Computed values

Q: What does r²SCAN give for PdCaSrSi₃ [No. 69]?
A: The N(E_F) is 0.33 per eV per atom.

Q: What does r²SCAN give for In₂Au₄CuLa [No. 166]?
A: The N(E_F) is 0.35 per eV per atom.

Q: What does r²SCAN give for HgTm [No. 221]?
A: The N(E_F) is 0.57 per eV per atom.

Q: What does r²SCAN give for Al₃IrNi₂Sc₃ [No. 189]?
A: The N(E_F) is 0.77 per eV per atom.

Q: What does r²SCAN give for Al₃Ir₂NiZrSc₂ [No. 38]?
A: The N(E_F) is 0.68 per eV per atom.

Q: What does r²SCAN give for Cr₃V₃Si₂ [No. 25]?
A: The N(E_F) is 0.41 per eV per atom.

Q: What does r2SCAN+rVV10 give for VRhSe₄ [No. 31]?
A: The N(E_F) is 0.23 per eV per atom.

Q: What does r²SCAN give for Pt5PbSi [P4/mmm]?
A: The N(E_F) is 0.16 per eV per atom.

Task: estimate the r2SCAN+rVV10 result for PdNiSe₄ [No. 10].
Answer: N(E_F) 0.43 per eV per atom

Q: What does r²SCAN give for Ag₂RhMg₃ [No. 164]?
A: The N(E_F) is 0.29 per eV per atom.

Q: What does r2SCAN+rVV10 give for BaGe₂Te₄ [No. 87]?
A: The N(E_F) is 0.26 per eV per atom.

Task: estimate the r²SCAN result for Al₈Cr₄Gd [No. 139].
Answer: N(E_F) 0.27 per eV per atom

Task: estimate the r²SCAN result for Cu₂BaAs₂ [No. 129].
Answer: N(E_F) 0.35 per eV per atom

Task: estimate the r²SCAN result for Ga₃Zn₇ [No. 2].
Answer: N(E_F) 0.24 per eV per atom

Q: What does r²SCAN give for Sn₈Ag₄Ba₃ [No. 12]?
A: The N(E_F) is 0.28 per eV per atom.

Q: What does r²SCAN give for Zn₄MgSc₂Y [No. 166]?
A: The N(E_F) is 0.65 per eV per atom.

Task: estimate the r2SCAN+rVV10 result for BaAg2AuBr8 [P-1].
Answer: N(E_F) 0.29 per eV per atom

Task: estimate the r²SCAN result for CuAg9Au2 [P-1].
Answer: N(E_F) 0.26 per eV per atom

Task: estimate the r²SCAN result for AgPd₇Se₂ [No. 139].
Answer: N(E_F) 0.68 per eV per atom

Task: estimate the r²SCAN result for MoW₄V [No. 12].
Answer: N(E_F) 0.40 per eV per atom

Q: What does r²SCAN give for SnCuLa [No. 216]?
A: The N(E_F) is 0.065 per eV per atom.

Task: estimate the r²SCAN result for Zn₃Y₂ [No. 63].
Answer: N(E_F) 0.68 per eV per atom

Task: estimate the r²SCAN result for NbRu3Ga2 [P4/mmm].
Answer: N(E_F) 0.31 per eV per atom

Task: estimate the r²SCAN result for MoP4 [C2/c].
Answer: N(E_F) 0.058 per eV per atom

Task: estimate the r²SCAN result for Mg3FePt12 [P4/mmm].
Answer: N(E_F) 0.82 per eV per atom

Task: estimate the r²SCAN result for BaCu2Zn [Pmmn].
Answer: N(E_F) 0.58 per eV per atom

Q: What does r²SCAN give for RhCu [R-3m]?
A: The N(E_F) is 1.13 per eV per atom.

Task: estimate the r²SCAN result for Cr4SnSe8 [F-43m].
Answer: N(E_F) 0.14 per eV per atom

Q: What does r²SCAN give for Cu₈Ir [No. 139]?
A: The N(E_F) is 0.41 per eV per atom.

Q: What does r²SCAN give for Ga₄Sc₅ [No. 12]?
A: The N(E_F) is 0.61 per eV per atom.

Q: What does r²SCAN give for Au₃Ba₄ [No. 12]?
A: The N(E_F) is 0.66 per eV per atom.

Task: estimate the r²SCAN result for Ir₂PaEu [No. 59].
Answer: N(E_F) 0.87 per eV per atom